At the r2SCAN+rVV10 level, TiP<sub>2</sub>O<sub>6</sub>F<sub>2</sub> (space group P-3, no. 147) shows an energy above the ground-state hull of 0.0 meV atom⁻¹, a cohesive energy per atom of 5.64 eV atom⁻¹ and a crystal density of 2.89 g cm⁻³.

At the r2SCAN with HSE06 band edges level, interstitial H in YCuSe2 (space group P2/m) (remark: further charges may be stable) shows a free-to-bound emission linewidth at room temperature (electron capture in charge state 0) of 0.30 eV.

According to DD-RSH-CAM, interstitial Cu in alpha-Al2O3 (space group R-3c) (remark: further charges may be stable) has a (+2/+3) level relative to the valence band maximum of 1.63 eV, a (+2/+3) level's depth below the conduction band minimum of 8.43 eV, a (+1/+2) level relative to the valence band maximum of 4.99 eV, a (+1/+2) level's depth below the conduction band minimum of 5.07 eV, a (-1/+1) level relative to the valence band maximum of 8.80 eV and a (-1/+1) level's depth below the conduction band minimum of 1.25 eV.

At the r2SCAN+rVV10 with HSE06 band edges level, Sn vacancy in Sn2TeS3 (space group C2/m) (site 4i at 0.25 0 0.5) shows a zero-phonon line (ZPL) for hole capture at q = +1 of 0.60 eV, a d<sub>FC</sub> (hole capture, initial charge state +1) of 0.59 eV, an average phonon energy ⟨ħω⟩ for hole trapping at a defect of charge +1 of 16 meV, a lower bound on the Huang–Rhys factor S for hole capture in charge state +1 of 38.1 and a classical barrier for nonradiative hole capture in charge state +1 of 0.00 eV.

At the r2SCAN meta-GGA level, WRh<sub>2</sub>O<sub>6</sub> (110) (space group P4<sub>2</sub>/mnm, no. 136) (outermost layer O (out of 3 O), subsurface 2 O (out of 3 O) and Rh<sub>4</sub>W<sub>2</sub>O<sub>6</sub>) shows a perpendicular relaxation of the outermost oxygen atoms away from the slab's central plane of 0.03 Å.

According to r2SCAN with HSE06 band edges, a native Ge interstitial (Ge<sub>i</sub>) in alpha-PbO2-type GeO<sub>2</sub> (space group Pbcn, no. 60) (remark: further charges may be stable) has a number of unpaired electrons in the +4 charge state of 0.00 and a number of unpaired electrons in the +3 charge state of 1.

According to HSE06 hybrid DFT, a native O interstitial (O<sub>i</sub>) in yttrium aluminium monoclinic (Al<sub>2</sub>Y<sub>4</sub>O<sub>9</sub>) has a (+1/+2) level relative to the valence band maximum of 0.74 eV, a (+1/+2) level's depth below the conduction band minimum of 5.30 eV, a (0/+1) level relative to the valence band maximum of 0.91 eV, a (0/+1) level's depth below the conduction band minimum of 5.12 eV, a (-2/0) level relative to the valence band maximum of 2.37 eV and a (-2/0) level's depth below the conduction band minimum of 3.66 eV.

According to r2SCAN with HSE06 band edges, Si vacancy in petedunnite (CaZnSi2O6) (space group C2/c) has a (+1/+2) level relative to the valence band maximum of 0.78 eV, a (+1/+2) level's depth below the conduction band minimum of 5.39 eV, a (0/+1) level relative to the valence band maximum of 1.35 eV, a (0/+1) level's depth below the conduction band minimum of 4.83 eV, a (-1/0) level relative to the valence band maximum of 2.40 eV and a (-1/0) level's depth below the conduction band minimum of 3.77 eV.

According to r2SCAN+rVV10, a neutral Se vacancy in Sb2Se3 (space group C2/m) (site 4i at 0.28 0 0.35, Se-rich) has a formation energy of 1.3 eV.

According to r2SCAN with HSE06 band edges, a Li vacancy (V<sub>Li</sub>) in Ho<sub>3</sub>LiGe<sub>2</sub>O<sub>8</sub>F<sub>2</sub> (space group C2/c, no. 15) (remark: further charges may be stable) has a free-to-bound emission linewidth at room temperature (electron capture in charge state 0) of 0.74 eV.

According to r2SCAN meta-GGA, VZnSF<sub>5</sub> (001) (space group P-1, no. 2) (outermost layer Zn, subsurface 2 F) has a vacuum work function of 5.9 eV.

At the r2SCAN+rVV10 with HSE06 band edges level, a native Te interstitial (Te<sub>i</sub>) in Cd<sub>3</sub>HgTe<sub>4</sub> (space group I-42m, no. 121) shows a free-to-bound emission linewidth at room temperature (electron capture in charge state +1) of 0.23 eV.